Computed values

HfCr4In3 in P4/mmm, No. 123
functional: PET-OMat-S (machine-learned potential)
min. optical phonon freq. at Γ (imag. as negative): 68.59 cm-1

C4H6I2N2Zn in Cmcm, at 4 GPa
functional: r2SCAN+D3(BJ)
min. optical phonon freq. at Γ (imag. as negative): -261.1 cm-1

hcp copper in P6_3/mmc, No. 194, (0001) plane strained biaxially by +4.5%
functional: LDA
min. optical phonon freq. at Γ (imag. as negative): 131.9 cm-1

Ta2W3Ti2 in R-3m, No. 166
functional: PET-OMat-S (machine-learned potential)
min. optical phonon freq. at Γ (imag. as negative): 87.21 cm-1